Simulation summary

Crystal  Symmetry  Theory  r2SCAN E$_{g}$ w/o SOC [eV]
SrLaS2F  P4/nmm  r2SCAN  0.70
K2TiHF7  P21/m  r2SCAN  5.54
tetragonal MgRa$_{2}$F$_{6}$  I4/mmm, tetragonal  r2SCAN  7.37
CaZrSi2O7  C2  r2SCAN  5.36
orthorhombic Sr$_{3}$As$_{4}$S$_{9}$  Pna2$_{1}$, orthorhombic  r2SCAN  1.68
rhombohedral PbTlF$_{3}$  R3c, rhombohedral  r2SCAN  4.03
monoclinic In$_{5}$CsS$_{8}$  C2/m, monoclinic  r2SCAN  1.91
rhombohedral In$_{2}$CaBaCl$_{6}$  R3, rhombohedral  r2SCAN  3.56
orthorhombic RhPTe  Pca2$_{1}$, orthorhombic  r2SCAN  0.70
Tl2LaAcSe4  P2/m  r2SCAN  1.96
monoclinic Bi$_{2}$AcRb$_{3}$S$_{6}$  C2/m, monoclinic  r2SCAN  2.67
Ag3VSeS3  R3m  r2SCAN  0.85
trigonal Re$_{2}$ZnO$_{8}$  P$\bar{3}$m1, trigonal  r2SCAN  4.46
trigonal CoBaIO$_{6}$  P312, trigonal  r2SCAN  2.09
trigonal SnZn$_{2}$Tl$_{3}$F$_{9}$  P$\bar{3}$m1, trigonal  r2SCAN  3.06
rhombohedral IrTe$_{6}$I$_{3}$  R$\bar{3}$c, rhombohedral  r2SCAN  1.01